First-principles data

compound, symmetry, theory, result
YCo2Si2, I4/mmm, r2SCAN meta-GGA, number of electrons in occupied 4d states per Y atom 2.3; centre of gravity of the occupied Y 4d states with respect to the Fermi energy -3.07 eV; number of electrons in occupied 3d states per Co atom 8.0; centre of gravity of the occupied Co 3d states with respect to the Fermi energy -2.18 eV; number of electrons in occupied 3p states per Si atom 3.0; centre of gravity of the occupied Si 3p states with respect to the Fermi energy -3.78 eV
CdSbS2Cl, Pnma, r2SCAN meta-GGA, number of electrons in occupied 4d states per Cd atom 10; Cd 4d-band center vs. VBM (occupied states) -7.74 eV; number of electrons in occupied 5s states per Sb atom 1.9; Sb 5s-band center vs. VBM (occupied states) -7.84 eV; number of electrons in occupied 5p states per Sb atom 2.3; number of electrons in occupied 3p states per S atom 4.8
K2NaZn2H5C4O14, P21/c, r2SCAN+rVV10, number of electrons in occupied 2p states per C atom 1.4; C 2p-band center vs. VBM (occupied states) -6.08 eV; number of electrons in occupied 2p states per O atom 4.9; O 2p-band center vs. VBM (occupied states) -3.46 eV
Mg3Rh2IrSn3, P-62m, r2SCAN meta-GGA, number of electrons in occupied 5p states per Sn atom 3.1; centre of gravity of the occupied Sn 5p states with respect to the Fermi energy -3.60 eV
EuGaSn, P63/mmc, r2SCAN meta-GGA, number of electrons in occupied 5d states per Eu atom 1.6; centre of gravity of the occupied Eu 5d states with respect to the Fermi energy -3.27 eV; number of electrons in occupied 4f states per Eu atom 6.9; centre of gravity of the occupied Eu 4f states with respect to the Fermi energy -0.49 eV; number of electrons in occupied 4s states per Ga atom 1.1; centre of gravity of the occupied Ga 4s states with respect to the Fermi energy -6.97 eV
Ce2Zn17, R-3m, r2SCAN meta-GGA, number of electrons in occupied 5d states per Ce atom 3.4; centre of gravity of the occupied Ce 5d states with respect to the Fermi energy -2.08 eV; number of electrons in occupied 4f states per Ce atom 1.1; centre of gravity of the occupied Ce 4f states with respect to the Fermi energy -0.30 eV; number of electrons in occupied 3d states per Zn atom 10; centre of gravity of the occupied Zn 3d states with respect to the Fermi energy -7.65 eV
Zr3Ir2PdZnAl2, Amm2, r2SCAN meta-GGA, number of electrons in occupied 3d states per Zn atom 9.9; centre of gravity of the occupied Zn 3d states with respect to the Fermi energy -7.23 eV; number of electrons in occupied 3p states per Al atom 2.3; centre of gravity of the occupied Al 3p states with respect to the Fermi energy -3.06 eV
Y4GaSn3, Pmm2, r2SCAN meta-GGA, number of electrons in occupied 5s states per Sn atom 1.3; centre of gravity of the occupied Sn 5s states with respect to the Fermi energy -7.72 eV; number of electrons in occupied 5p states per Sn atom 3.0; centre of gravity of the occupied Sn 5p states with respect to the Fermi energy -2.50 eV
C12H16Cl6N2O3, P2/c, r2SCAN+rVV10, number of electrons in occupied 2p states per N atom 3.9; N 2p-band center vs. VBM (occupied states) -7.32 eV; number of electrons in occupied 3p states per Cl atom 5.2; Cl 3p-band center vs. VBM (occupied states) -2.10 eV
In8Bi, I4/mmm, r2SCAN meta-GGA, number of electrons in occupied 5s states per In atom 1.3; centre of gravity of the occupied In 5s states with respect to the Fermi energy -4.53 eV; number of electrons in occupied 5p states per In atom 1.7; centre of gravity of the occupied In 5p states with respect to the Fermi energy -3.53 eV; number of electrons in occupied 6s states per Bi atom 1.8; centre of gravity of the occupied Bi 6s states with respect to the Fermi energy -10.68 eV
Sc3Mg, P63/mmc, r2SCAN meta-GGA, number of electrons in occupied 3d states per Sc atom 1.9; centre of gravity of the occupied Sc 3d states with respect to the Fermi energy -0.88 eV
C12H12Br2Cl2CuN2, P-1, r2SCAN+rVV10, number of electrons in occupied 2p states per N atom 3.4; N 2p-band center vs. VBM (occupied states) -5.74 eV; number of electrons in occupied 1s states per H atom 0.7; H 1s-band center vs. VBM (occupied states) -6.04 eV; number of electrons in occupied 3d states per Cu atom 9.4; Cu 3d-band center vs. VBM (occupied states) -2.50 eV